Computed values

crystal & case & theory & remark & EB(O 1s) − ⟨EB(O 1s, defect-free film)⟩ [eV] \\
\hline
a-InGaZnO₄ (low density, 5.24 g/cc) & O atom (neighbours Ga at 1.83 Å (which has 4 O), Zn at 1.93 Å (4 O), Zn at 1.95 Å (4 O)), no defects, quench #8 & HSE06 ΔSCF on r²SCAN geometries & not checked against measurements; a learned potential made the glass & 0.04 \\